DFT results

compound & space group & functional & C_abs/V of a small sphere in water (400–700 nm) [μm²/μm³] & C_abs/V of a small sphere in water (700–1350 nm) [μm²/μm³] \\
\hline
HfTaSn & I4/mmm & r2SCAN & 15 & 5.4 \\
SnBiP & C2/m & r2SCAN+rVV10 & 14 & 3.3 \\
Zr₄GaN₂ & Cmcm & r2SCAN & 16 & 5.8 \\
LaAu8Ga4 & I4/mmm & r2SCAN & 19 & 2.9 \\